Calculated properties

r2SCAN meta-GGA predicts that Ga2GeAs2 in R3m, #160 has an atomic volume of 22.8 Å^3/atom.
HSE06 hybrid DFT predicts that BaRuO4 in P21/c, #14 has a theoretical minimum vertical gap between the valence and conduction bands of 2.50 eV and a theoretical E_g (with SOC) of 2.49 eV.
a fit to the RPA's screening (on r²SCAN's bands) predicts that PtZrO4 in Cmmm, #65 has a screening wavenumber of 1.43 Å⁻¹.
r2SCAN meta-GGA predicts that YTcRu in Ima2, #46 has a formation enthalpy of -0.25 eV per atom.
the Boltzmann equation for a metal (r²SCAN, scaled by Ziman's formula, with PBEsol's spin-orbit correction) gives Ta3BC2 in P-3m1, #164 (spin-orbit: if heavy) an electrical resistivity due to phonon scattering at 77 K in the Ziman approximation, using r2SCAN with any correction for spin-orbit interaction of 3.14 uOhm cm.
r²SCAN+U predicts that CuRu3O12 in R3c, #161 has a formation enthalpy of -0.78 eV per atom.
HSEsol predicts that CsBiHgS3 in Cmcm, #63 has a theoretical minimum vertical gap between the valence and conduction bands of 1.99 eV, a theoretical E_g (with SOC) of 1.14 eV, a crystallographic density D_x of 6.14 g/cm^3 and a decomposition energy (negative if stable) of 30 meV atom⁻¹.
r2SCAN meta-GGA gives the (101) surface of ordered Cd0.5Zn0.5Sb1.5As0.5 in P41, #76 a surface energy σ of 0.43 J m⁻².